First-principles data

Compound & Symmetry & System & Method & Remark & Defect formation enthalpy ΔH_f [eV] \\
\hline
InSb3Se3Te3 & P1 & neutral Te vacancy (next to 2 In and 1 Sb), 30-atom cell, from the pure elements & LDA & doubtful: it includes the strain energy of another functional's geometry & 1.28 \\
rhombohedral GaTaC2 & R3m & V_Ta^{0} defect, 28-atom simulation cell, with respect to the elemental phases & PBE & doubtful & 8.23 \\
orthorhombic NbW2MoS8 & Pmm2 & S_W^{0} defect (site 1 of 2), 24-atom simulation cell, with respect to the elemental phases & PBE+D3(BJ) & - & 4.58 \\
orthorhombic ScNbSi2 & Pmc21 & Si_i^{0} defect, 32-atom simulation cell, with respect to the elemental phases & PET-MAD-S 1.6 (machine-learned potential) & - & 3.86 \\